DFT results

According to GGA-PBEsol, wurtzite AlN co-doped with Zn (4.17% of cation sites) and Ge (4.17% of cation sites) (stress-free, one quasi-random Al44Zn2Ge2N48 cell, uniform polarization reversal through the layered hexagonal structure) (remark: not checked against measurements) has an energy barrier for polarization reversal of 222.0 meV per formula unit, a relative energy of the reversed state (initial state = 0, dopants not redistributed) of 1.7 meV per formula unit and a ferroelectric polarization Ps along c, half of the total reversal 2P_s of 134.3 μC cm⁻².